Calculated properties

Within r²SCAN, Y<sub>2</sub>Ca (space group No. 139) is found to have a permittivity at 633 nm (ε1) of -6.5 and a permittivity at 633 nm (ε2) of 15. GaAuBrCl<sub>3</sub> (space group No. 1) was studied in r²SCAN+rVV10, where its mean electron effective mass equals 0.48 electron masses. CoCuSe<sub>6</sub> (space group No. 2) was studied in r²SCAN, where its absorption of a small sphere in water (400 to 700 nm) equals 14 μm²/μm³ and its absorption of a small sphere in water (700 to 1350 nm) equals 5.2 μm²/μm³. Within r²SCAN, monoclinic CoGe is found to have an electrons per atom (filled shells, Co 3d) of 8.0, a band centre from the Fermi level (filled shells, Co 3d) of -1.80 eV, an electrons per atom (filled shells, Ge 4s) of 1.5, a band centre from the Fermi level (filled shells, Ge 4s) of -9.12 eV, an electrons per atom (filled shells, Ge 4p) of 2.8 and a band centre from the Fermi level (filled shells, Ge 4p) of -4.08 eV. Ti2Pd5Pt5 (space group C2/m) was studied in r²SCAN, where its unscreened plasma energy of free electrons equals 3.20 eV, its least unscreened plasma energy over polarisations equals 2.96 eV, its lowest plasmon equals 22.04 eV, its plasmonic quality −ε1/ε2 at 633 nm equals 0.08, its sunlight absorbed by an opaque piece equals 33 % and its daylight through a 10 nm film equals 11 %. NbCo4Cu (space group F-43m) was studied in r²SCAN, where its permittivity at 633 nm (ε1) equals -1.8 and its permittivity at 633 nm (ε2) equals 27. Within r²SCAN+U, CrSrO<sub>3</sub> (space group No. 11) is found to have a mean Bader basin volume (Sr) of 15.4 Å³, a mean Bader basin volume (Cr) of 6.6 Å³ and a mean Bader basin volume (O) of 11.9 Å³. Within r²SCAN+rVV10, PuBiTl<sub>2</sub>S<sub>4</sub> (space group No. 10) is found to have a hole mass (at 15° from a) of 44 m_e and a hole mass (along b) of 50 m_e.